Calculated properties

In0.8125Al0.1875As/MgS0.75Te0.25 on InP(110) by HSE06 + SOC => hole barrier from the first layer into the second 1.374 eV, calculated first layer's gap 0.773 eV, calculated second layer's gap 3.026 eV
BiAl0.5Sc0.5O3/LaGaO3 on SrTiO3(001) by a dielectric-dependent hybrid + SOC => hole barrier from the first layer into the second 1.199 eV, calculated first layer's gap 3.156 eV, calculated second layer's gap 5.777 eV
Y0.5Bi0.5AlO3/BiAlO3 on BiAlO3(001) by a dielectric-dependent hybrid + SOC => hole barrier from the first layer into the second -0.101 eV, calculated first layer's gap 4.252 eV, calculated second layer's gap 2.973 eV
junction between SrxCa1−xZrO3 (x = 0.5) and LaxY1−xScO3 (x = 0.5), coherently strained to (001)-oriented La0.5Y0.5ScO3 by a dielectric-dependent hybrid + SOC => hole barrier from the first layer into the second -0.575 eV, calculated first layer's gap 5.984 eV, calculated second layer's gap 6.313 eV
junction between PbHfxGe1−xO3 (x = 0.75) and BaTiO3, coherently strained to (001)-oriented KTa0.75Nb0.25O3 by a dielectric-dependent hybrid + SOC => hole barrier from the first layer into the second 0.482 eV, calculated first layer's gap 3.153 eV, calculated second layer's gap 3.196 eV
junction between CdxMg1−xS (x = 0.3125) and Ge, coherently strained to (110)-oriented Ge by HSE06 + SOC => hole barrier from the first layer into the second -2.691 eV, calculated first layer's gap 3.523 eV, calculated second layer's gap 0.716 eV
junction between In0.1875Ga0.8125As0.875P0.125 and Ge, coherently strained to (110)-oriented Ge by HSE06 + SOC => hole barrier from the first layer into the second -0.541 eV, calculated first layer's gap 1.183 eV, calculated second layer's gap 0.716 eV
junction between AlSb and HgxCd1−xSe (x = 0.3125), coherently strained to (110)-oriented Hg0.3125Cd0.6875Se by HSE06 + SOC => hole barrier from the first layer into the second 0.883 eV, calculated first layer's gap 1.481 eV, calculated second layer's gap 0.811 eV
junction between BiLuO3 and BaZrxTi1−xO3 (x = 0.75), coherently strained to (001)-oriented BaZr0.75Ti0.25O3 by a dielectric-dependent hybrid + SOC => hole barrier from the first layer into the second 1.064 eV, calculated first layer's gap 3.557 eV, calculated second layer's gap 4.255 eV
SrHf0.5Ti0.5O3/LaScO3 on SrHf0.5Ti0.5O3(001) by a dielectric-dependent hybrid + SOC => hole barrier from the first layer into the second -0.192 eV, calculated first layer's gap 4.728 eV, calculated second layer's gap 6.197 eV
junction between CaSnxTi1−xO3 (x = 0.25) and Sr0.5Pb0.5Hf0.25Ti0.75O3, coherently strained to (001)-oriented CaSn0.25Ti0.75O3 by a dielectric-dependent hybrid + SOC => hole barrier from the first layer into the second -1.580 eV, calculated first layer's gap 4.283 eV, calculated second layer's gap 2.489 eV
Hg0.4375Cd0.1875Mg0.375Se0.9375Te0.0625/In0.125Ga0.875Sb on GaSb(110) by HSE06 + SOC => hole barrier from the first layer into the second -1.348 eV, calculated first layer's gap 1.149 eV, calculated second layer's gap 0.470 eV
junction between β-(AlxGa1−x)2O3 (x = 0.375) and β-Ga2O3, coherently strained to (−201)-oriented β-Al0.25Ga1.75O3 by a dielectric-dependent hybrid + SOC (remark: this method failed a lab check: barrier for holes) => hole barrier from the first layer into the second -0.113 eV
PbTiO3/SrSn0.5Ti0.5O3 on SrTiO3(001) by a dielectric-dependent hybrid + SOC => hole barrier from the first layer into the second 1.518 eV, calculated first layer's gap 2.410 eV, calculated second layer's gap 5.305 eV
junction between GaN and AlxGa1−xN (x = 0.5), coherently strained to (10−10)-oriented GaN by HSE06 + SOC (remark: this method failed a lab check: barrier for holes) => hole barrier from the first layer into the second 0.269 eV
In0.5625Al0.4375P/GaAs0.5P0.5 on GaAs(110) by HSE06 + SOC => hole barrier from the first layer into the second -0.494 eV, calculated second layer's gap 1.639 eV